First-principles data

According to RPBE, C solute diffusion along the fcc-Rh Σ7 (321)/[1̄11] symmetric tilt GB (remark: the same calculation in r2SCAN missed its lab check) has a solute segregation energy from the preferred site in bulk rhodium (negative for binding) of -0.36 eV.